1. fluorinated anatase TiO2(001), with 4.7 terminal F per nm², etch step HCl(g) → Cl (on 1 Ti) + H (on 1 O) (HCl splitting its H-Cl bond, starting over Ti and O), 1.28 nm² cell: RPBE//r2SCAN+rVV10 (remark: not checked against measurements) E_ads of the reactant prior to reaction (more negative = stronger binding) 0.40 eV, reaction energy relative to the separated reactants 0.25 eV
2. α-cristobalite SiO2(101) surface with a single-silanol density of 4.9 nm⁻², reaction O-H* + SiMe3(OMe) → O-SiMe2(OMe)* + CH4 (first ligand exchange), 1.63 nm² cell: r2SCAN+rVV10 (remark: not checked against measurements) adsorption energy before reaction, E(adsorbed) − E(separated) -0.81 eV, reaction energy ΔE, separated reactants → separated products -1.90 eV, reaction energy ΔE, separated reactants → adsorbed products (before desorption) -2.08 eV, desorption energy of the gas-phase product 0.18 eV
3. uncovered Ru(0001) surface, etch step CCl4(g) → CCl3 (on 2 Ru) + Cl (on 3 Ru), where the CCl3 is held only through its Cl, with no bond from its C to the surface (CCl4 breaking its C-Cl bond), 1.01 nm² cell: RPBE//r2SCAN+rVV10 (remark: not checked against measurements) E_ads of the reactant prior to reaction (more negative = stronger binding) 0.12 eV
4. clean Si0.75Ge0.25(001)-(2×1) with ain-plane = a_Si (ε = −1.0%), reaction SiH3CH3(g) → SiH2CH3* + H* (dissociative adsorption) at the two atoms of one dimer (bare Si and bare Si), 2.36 nm² cell: r2SCAN+rVV10 (remark: not checked against measurements; one random arrangement of the alloy) adsorption energy before reaction, E(adsorbed) − E(separated) -0.67 eV, reaction energy from separated reactants to product -2.28 eV
5. 2×1-reconstructed Si(001), otherwise H-terminated, reaction Ge2H6(g) → GeH3* + GeH3* (dissociative adsorption) at the two atoms of one dimer (bare Ge and bare Ge), 2.36 nm² cell: rev-vdW-DF2//r2SCAN+rVV10 (remark: not checked against measurements) adsorption energy before reaction, E(adsorbed) − E(separated) -0.47 eV, reaction energy from separated reactants to product -1.95 eV
6. otherwise hydrogen-terminated Si(001) 2x1 surface with rebonded SB-type steps, reaction SiHCl3(g) → SiHCl2* + Cl* (dissociative adsorption) at two neighbouring rebonded atoms at a step's foot (bare Si and bare Si), 4.73 nm² cell: r2SCAN+rVV10 (remark: not checked against measurements) adsorption energy before reaction, E(adsorbed) − E(separated) -0.39 eV, reaction energy from separated reactants to product -2.48 eV
7. uncovered Ti(0001) surface, etch step CHF3(g) → CHF (on 3 Ti) + 2 F (each on 3 Ti) (CHF3 breaking its C-F bond), 1.19 nm² cell: rev-vdW-DF2//r2SCAN+rVV10 (remark: not checked against measurements; its electronic state is in doubt; r2SCAN+rVV10's magnetism here may be an artefact) E_ads of the reactant prior to reaction (more negative = stronger binding) -0.17 eV, reaction energy relative to the separated reactants -6.83 eV
8. hydroxylated monoclinic HfO2(-111), with 2.3 terminal OH and 2.3 bridging OH per nm², reaction O-H* + SiMe3(NMe2) → O-SiMe3* + HNMe2 (first ligand exchange), 1.31 nm² cell: rev-vdW-DF2//r2SCAN+rVV10 (remark: not checked against measurements) adsorption energy before reaction, E(adsorbed) − E(separated) -0.98 eV
9. ZnF2(110), ligand transfer F* + SiCl2(CH3)2 → Cl* + SiFCl(CH3)2, which hands Cl to a top Zn atom (originally bonded to 5 F), 1.65 nm² cell: r2SCAN+rVV10 (remark: not checked against measurements) E_ads of the reactant prior to reaction (more negative = stronger binding) -1.15 eV, overall reaction energy, separated reactants to separated products -0.73 eV, reaction energy before product desorption, relative to the separated reactants -1.04 eV, desorption energy of the volatile product 0.32 eV
10. H-covered GaN(0001), reaction CH3(g) + H* → CH4(g) (abstraction by a radical) at a surface Ga atom, H on three top atoms in four, 1.05 nm² cell: HSE06-D3(BJ)//r2SCAN+rVV10 (remark: not checked against measurements) adsorption energy before reaction, E(adsorbed) − E(separated) -0.86 eV, reaction energy ΔE, separated reactants → separated products -1.17 eV, reaction energy ΔE, separated reactants → adsorbed products (before desorption) -1.55 eV, desorption energy of the gas-phase product 0.38 eV
11. hydroxylated monoclinic ZrO2(001), with 7.5 bridging OH per nm², reaction O-H* + Zr(NEtMe)4 → O-Zr(NEtMe)3* + HNEtMe (first ligand exchange), 1.07 nm² cell: rev-vdW-DF2//r2SCAN+rVV10 (remark: not checked against measurements) adsorption energy before reaction, E(adsorbed) − E(separated) -1.83 eV, reaction energy ΔE, separated reactants → separated products -1.26 eV, E_rxn at the most stable site found (separated products vs. separated reactants) -2.34 eV, reaction energy ΔE, separated reactants → adsorbed products (before desorption) -2.11 eV, desorption energy of the gas-phase product 0.85 eV
12. H-terminated Si(001)-(2×1) apart from the reaction site, with one P atom in the nearest equivalent top-layer site not bonded to the reaction site, reaction Ge2H6(g) → GeH3* + GeH3* (dissociative adsorption) at the two atoms of one dimer (bare Si and bare Si), no H on P, 2.36 nm² cell: r2SCAN+rVV10 (remark: not checked against measurements) adsorption energy before reaction, E(adsorbed) − E(separated) -0.55 eV, reaction energy from separated reactants to product -2.70 eV